DFT results

ferroelectric orthorhombic hafnium dioxide, C(O)–Si(Hf) center, charge +1, spin 1/2, on the O site with 4 Hf at a mean 2.18 Å, about C1 symmetry, nucleus: C with 1 O at 1.43 Å, 1 Si at 1.85 Å and 2 Hf at 2.35 to 2.82 Å, part of the defect and with the most spin; HSE06 hybrid DFT (remark: the electron may be partly the host's own); A(¹³C) principal value (smallest in magnitude): 19.9 MHz; A(¹³C) principal value (second largest in magnitude): 24.9 MHz; ¹³C hyperfine tensor eigenvalue with the largest absolute value: 229 MHz; core-polarization correction to the ¹³C Fermi-contact hyperfine coupling: -79.6 MHz